With transition-state theory on optB88-vdW//r²SCAN+rVV10, we obtain for the reaction Hf(NO3)4 → HfN4O12* (with its ring open) at a full inhibitor layer of acetylacetone (enol) (bound by Hacac → C5H7O2* + ½ H2; 2.5 per nm²) on Ru(0001) (clean surface) (1.57 nm² surface unit cell, gas-phase pressure of 10 Pa) (remark: not checked against measurements; from a constrained structure, not a true saddle; the adsorbed precursor is ionized, so this holds only at about one per cell; the inhibitors move aside, over an unknown barrier; the rate leaves out the wait in a deeper state, so may be far too fast; the top may be a constrained point on the way into the layer; with estimated vibrations) a log10 of the net rate per site in s⁻¹, ignoring competing reactions (150 °C) of 1.1, a log10 of the net rate per site in s⁻¹, ignoring competing reactions (250 °C) of 0.6 and a log10 of the net rate per site in s⁻¹, ignoring competing reactions (350 °C) of 0.2.
With transition-state theory on r²SCAN+rVV10, we obtain for the reaction GeH4 → GeH3* + H* (with the H going to the surface's O, opening one of the surface's Si-O bonds) on dehydrated surface of amorphous SiO2 bearing strained, exposed Si centers and 1.4 free OH groups per square nanometer (1.45 nm² surface unit cell, gas-phase pressure of 10 Pa) (remark: this method missed its lab check on sticking probabilities; one patch of a glass that a learned potential made; the slab has a lower form) a log10 of the net rate per site in s⁻¹, ignoring competing reactions (150 °C) of -9.8, a log10 of the net rate per site in s⁻¹, ignoring competing reactions (250 °C) of -7.5, a log10 of the net rate per site in s⁻¹, ignoring competing reactions (350 °C) of -5.9 and a log10 of the net rate per site in s⁻¹, ignoring competing reactions (450 °C) of -4.9.
Calculations on the reaction [C6H5S]* + MoCl5 → Cl* + [C6H5S]MoCl4 at a full inhibitor layer of benzenethiol (bound by PhSH + NH2* → C6H5S* + NH3; 3.4 per nm²) on a-Si3N4 with 4.3 NH2/nm² and 4.3 NH/nm² (1.16 nm² surface unit cell, gas-phase pressure of 10 Pa) with transition-state theory on r²SCAN+rVV10 (remark: not checked against measurements; from a constrained structure, not a true saddle; its edge-sharing tetrahedra may be unusually reactive; one patch of a glass that a learned potential made; the slab has a lower form; with estimated vibrations) yield a log10 of the net rate per site in s⁻¹, ignoring competing reactions (250 °C) of -10.4, a log10 of the net rate per site in s⁻¹, ignoring competing reactions (400 °C) of -8.5 and a log10 of the net rate per site in s⁻¹, ignoring competing reactions (550 °C) of -7.3.
With transition-state theory on rev-vdW-DF2//r²SCAN+rVV10, we obtain for the reaction C6H6N* + NH3 → aniline + NH2* at a full inhibitor layer of aniline (bound by aniline → C6H6N* + ½ H2; 2.0 per nm²) on W(110) (clean surface) (1.48 nm² surface unit cell, gas-phase pressure of 10 Pa) (remark: r2SCAN+rVV10 missed its lab check on layers' densities and losses; a higher saddle may lie on the way; the reference surface relaxed to a lower form) a log10 of the net rate per site in s⁻¹, ignoring competing reactions (150 °C) of -12.2, a log10 of the net rate per site in s⁻¹, ignoring competing reactions (250 °C) of -8.5, a log10 of the net rate per site in s⁻¹, ignoring competing reactions (350 °C) of -6.0 and a log10 of the net rate per site in s⁻¹, ignoring competing reactions (450 °C) of -4.3.